Computed values

With SOGGA, we obtain for AgCa4Cu3F4Te4 (I-42m) (remark: doubtful: it includes the strain energy of another functional's geometry) a formation energy per atom of -1.83 eV/atom. Calculations on O3RuSr (Imma) with DFT-LDA (remark: doubtful: it includes the strain energy of another functional's geometry) yield a formation energy per atom of -2.16 eV/atom. With r2SCAN meta-GGA, we obtain for ordered Ta1.5Nb0.5CN (P-6m2) a formation energy per atom of -0.82 eV/atom. With MACE-MPA-0 (machine-learned potential), we obtain for MoPt2Se2S3Te (P1) (remark: doubtful: it includes the strain energy of another functional's geometry) a formation energy per atom of -0.31 eV/atom. With HSE06 hybrid DFT, we obtain for GePtTe (P2_13) (remark: doubtful: it includes the strain energy of another functional's geometry) a formation energy per atom of -0.57 eV/atom. With PET-OMat-S (machine-learned potential), we obtain for HfZr3Mo2Ge4 (Amm2) a formation energy per atom of -0.65 eV/atom. Calculations on BaSrSn2N4 (I-4) with SCAN (remark: doubtful: it includes the strain energy of another functional's geometry) yield a formation energy per atom of -0.41 eV/atom. With optPBE-vdW, we obtain for Ga2MgPd4Sc (R-3m) (remark: doubtful: it includes the strain energy of another functional's geometry) a formation energy per atom of -0.76 eV/atom.